DFT results

With DD-RSH-CAM with spin-orbit coupling, we obtain for 2H-LiTaS2 a calculated energy by which the lowest direct gap exceeds the band gap with the DD-RSH-CAM functional of 0.96 eV.